DFT results

HCHO* on C6H6-precovered Mo(110), 1.7 C6H6 nm⁻², in-plane cell area 1.75 nm² | rev-vdW-DF2 | minimum adsorbate–surface C–Mo distance: 2.28 angstrom | minimum adsorbate–surface H–Mo distance: 2.08 angstrom | minimum adsorbate–surface O–Mo distance: 2.11 angstrom | longest C-H bond length in the adsorbate: 1.15 angstrom | internal C-O bond length of the adsorbate: 1.44 angstrom